Calculated properties

Formula, Symmetry, Case, Theory, d(F–Ge) for the 4th–6th nearest Ge atoms [Å], F–Ge stretching force constant for the 4th to 6th nearest Ge atoms [eV/Å²]
zinc-blende GeSi, F-43m, "F interstitial defect (F_i), ordered model, q = -1", DFT (r2SCAN), 2.93, 0.7